{"formula": "RhCl3* → RhCl2* + Cl* on Rh(111) precovered with 9.9 CO/nm²", "case": "A = 1.01 nm²", "xc": "rev-vdW-DF2", "remark": "this method missed its lab check on clean surfaces' barriers; the clean surface's value is doubtful", "energy of the transition state less that on the clean surface, both relative to the gas [eV]": 3.18}